Simulation summary

compound & space group & theory & remark & RPBE adsorption energy difference E$_{ads}$(H) − E$_{ads}$(Cl) [eV] \\
\hline
GeNi$_3$Sn & Pmma & RPBE & +0.52 eV and +0.16 eV on other faces & 0.27 \\